Calculated properties

[r2SCAN] Li4CuBr5 (R3m, no. 160), Se substituting for Br (site 3 of 5), 1 in every 15 substituted: theoretical width of the largest electronic gap close to EF = 2.520 eV, theoretical energy gap between occupied and unoccupied states = 0.000 eV
[PBEsol] PbFCl-type terbium oxychloride: theoretical width of the largest electronic gap close to EF = 2.299 eV, theoretical energy gap between occupied and unoccupied states = 0.000 eV
[DD-RSH-CAM] zircon-type ZrSiO4: theoretical width of the largest electronic gap close to EF = 8.180 eV, theoretical energy gap between occupied and unoccupied states = 8.180 eV; vs experiment: band gap = 6.5 eV (body-centred tetragonal, approximate)
[ωB97X] WMo2S5Te (P3m1, no. 156), neutral antisite Mo on the W sublattice, 63-site supercell: theoretical width of the largest electronic gap close to EF = 4.039 eV, theoretical energy gap between occupied and unoccupied states = 4.039 eV
[HSE06] Ba2AlBiO6 (Fm-3m, no. 225), W substituting for Bi, 1 in every 4 substituted: theoretical width of the largest electronic gap close to EF = 1.152 eV, theoretical energy gap between occupied and unoccupied states = 0.000 eV
[HSE06] ZnMoN2 (P63mc): theoretical width of the largest electronic gap close to EF = 0.568 eV, theoretical energy gap between occupied and unoccupied states = 0.568 eV
[r2SCAN] LuBiO4 (C2/c, no. 15): theoretical width of the largest electronic gap close to EF = 3.253 eV, theoretical energy gap between occupied and unoccupied states = 0.990 eV
[LC-ωPBE] CaGa4O7 (C2/c, no. 15), C substituting for O (site 1 of 4), 1 in every 14 substituted: theoretical width of the largest electronic gap close to EF = 8.152 eV, theoretical energy gap between occupied and unoccupied states = 8.152 eV, M_tot per cell = 2 μB, largest single-site spin moment (m_max) = 1.107 μB
[r²SCAN+D3(BJ)] Ca2GeO4 (Fddd), In substituting for Ge, 1 in 4: theoretical width of the largest electronic gap close to EF = 3.688 eV, theoretical energy gap between occupied and unoccupied states = 0.049 eV
[CAM-B3LYP] beta-yttrium pyrosilicate (C2/m, no. 12): theoretical width of the largest electronic gap close to EF = 9.762 eV, theoretical energy gap between occupied and unoccupied states = 9.762 eV
[r²SCAN+D3(BJ)] Al6As5Sb (Pm), neutral Al vacancy (site 2 of 6), 24-atom cell (remark: doubtful): theoretical width of the largest electronic gap close to EF = 1.139 eV
[HSE06] Ba2Se3 (Cmc21, no. 36): theoretical width of the largest electronic gap close to EF = 2.310 eV, theoretical energy gap between occupied and unoccupied states = 2.310 eV